DFT results

ZrSn2S4Se2 (C2/m), +1.5% biaxial strain in the (001) plane / optB88-vdW / energy relative to the unstrained cell 4.053 meV/atom / mean in-plane stress, positive in tension 1.602 GPa
NbPd2 (Immm), +1% uniaxial strain along [100] / CHGNet 0.3.0 (machine-learned potential) / energy relative to the unstrained cell 0.448 meV/atom / uniaxial stress, positive in tension 0.776 GPa
Ta4AuC2As (P-6m2), +1.6% biaxial strain in the (0001) plane / PET-MAD-S 1.6 (machine-learned potential) / energy relative to the unstrained cell 5.676 meV/atom / mean in-plane stress, positive in tension 3.996 GPa
CuGaMg6 (Amm2, no. 38), +0.75% shear strain between [100] and [010] / DFT-PBEsol / energy relative to the unstrained cell 0.051 meV/atom / shear stress 0.157 GPa
CCo2MgRh (P4/mmm, no. 123), +2.25% biaxial strain in the (001) plane, other dimensions held / SevenNet-0 (machine-learned potential) / energy relative to the unstrained cell 13.23 meV/atom / mean in-plane stress, positive in tension 7.553 GPa
AlGa7Se5Te3 (P3m1, no. 156), +1.5% biaxial strain in the (0001) plane, other dimensions held / rev-vdW-DF2 / energy relative to the unstrained cell 3.464 meV/atom / mean in-plane stress, positive in tension 1.413 GPa
PrMo2Si2C (P4/mmm), -2.25% biaxial strain in the (001) plane, other dimensions held / MACE-MPA-0 (machine-learned potential) / energy relative to the unstrained cell 28.04 meV/atom / mean in-plane stress, positive in tension -13.26 GPa
CSi5 (C222), +4.5% biaxial strain in the (010) plane / PET-OMat-S (machine-learned potential) / energy relative to the unstrained cell 33.07 meV/atom / mean in-plane stress, positive in tension 7.041 GPa
AgCoLa2 (P21/m, no. 11), +1.5% uniaxial strain along [010], other dimensions held / PET-OMat-S (machine-learned potential) (remark: doubtful: it relaxed to a cell whose proportions differ from the given one's by over 8%) / energy relative to the unstrained cell 0.909 meV/atom / uniaxial stress, positive in tension 0.735 GPa
AuBi2Cs3K2 (R-3m, no. 166), +5.4% shear strain between [0001] and [11-20] / PET-OMat-S (machine-learned potential) / energy relative to the unstrained cell 1.622 meV/atom / shear stress 0.230 GPa
CoFeRu4Sc6 (P4/mmm, no. 123), +3% uniaxial strain along [100] / DFT-r2SCAN (remark: doubtful) / energy relative to the unstrained cell 8.254 meV/atom / uniaxial stress, positive in tension 3.514 GPa
AsTe (Fm-3m), +3.6% shear strain between [001] and [110] / DFT-HSE06 (remark: doubtful: the k-mesh, or the interpolation on it, may be too coarse) / energy relative to the unstrained cell 0.978 meV/atom / shear stress 0.495 GPa